Computed values

crystal, case, theory, result
"NiCl2 + N2O → NiOCl2 + N2 (O transfer, gas phase)", -, ωB97X-D3(BJ), reaction entropy at 298 K and 1 bar 27.7 J/(mol K); zero-point contribution to the reaction enthalpy -10.5 kJ/mol
gas-phase proton-transfer reaction Ta(CH3)Cl4 + HCl → TaCl5 + CH4, -, ωB97X-D3(BJ), reaction entropy at 298 K and 1 bar -21.5 J/(mol K); zero-point contribution to the reaction enthalpy 9.6 kJ/mol
gas-phase proton-transfer reaction CuI + H2O2 → Cu(OOH) + HI, -, ωB97X-D3(BJ), reaction entropy at 298 K and 1 bar 8.0 J/(mol K); zero-point contribution to the reaction enthalpy -15.2 kJ/mol
the gas-phase protolysis MoH2(EtCp)2 + CH3OH → MoH2(CH3O)(EtCp) + EtCpH, EtCpH: 1-ethylcyclopentadiene, ωB97X-D3(BJ), reaction entropy at 298 K and 1 bar 46.3 J/(mol K); zero-point contribution to the reaction enthalpy -5.9 kJ/mol
gas-phase reaction MoOCl4 + SiF(OSiH3)3 → MoOCl3F + SiCl(OSiH3)3, second reactant: a molecular model of a fluoride; surface modeled: silica, ωB97X-D3(BJ), reaction entropy at 298 K and 1 bar 20.2 J/(mol K)
reaction of gaseous SiH(N(CH3)2)3 with SiH2Cl2 to give SiHCl(N(CH3)2)2 and SiH2ClN(CH3)2, -, ωB97X-D3(BJ), reaction entropy at 298 K and 1 bar 19.4 J/(mol K); zero-point contribution to the reaction enthalpy 2.5 kJ/mol
reaction of VCl4 with Si2H6 to form V(SiH3)Cl3 and SiH3Cl in the gas phase, -, ωB97X-D3(BJ), reaction entropy at 298 K and 1 bar 17.1 J/(mol K); zero-point contribution to the reaction enthalpy 1.3 kJ/mol
the gas-phase ligand exchange CrO2Cl2 + SiH2I2 → CrO2ClI + SiH2ClI, -, ωB97X-D3(BJ), reaction entropy at 298 K and 1 bar 13.2 J/(mol K); zero-point contribution to the reaction enthalpy 0.3 kJ/mol